triclinic WCuO₄ (P-1, #2), (110) surface plane, 10.3-Å-thick slab by DFT-PBEsol (remark: not the ground state) => E_vac − E_CBM 6.38 eV
Si, (311) surface plane, H-terminated 16.4 Å slab by LAK => E_vac − E_CBM 3.57 eV
SrCaZn2Si2 (P-3m1), (11-20) surface, 8.4 Å film by DFT-HSE06 => E_vac − E_CBM 2.94 eV
ZrMgSe₂ (P6₃/mmc, #194), (11-20) surface plane, 9.3-Å-thick slab by DFT-HSE06 => E_vac − E_CBM 3.51 eV
ZnRu₂O₆ (P4₂/mnm, #136), (101) surface plane, 8.1-Å-thick slab by DFT-HSE06 (remark: doubtful) => E_vac − E_CBM 6.66 eV
ordered SnS₁.₆Se₀.₄ (C2/m, #12), freestanding sheet, 1-layer by rVV10 => E_vac − E_CBM 5.51 eV
SrHOBr (C2/m), (010) surface, 10.6 Å film by r²SCAN+D3(BJ) => E_vac − E_CBM 1.29 eV
Bi₂Ba₂O₂Te₃ (C2/m, #12), (010) surface plane, 8.7-Å-thick slab by DFT (LDA) => E_vac − E_CBM 3.40 eV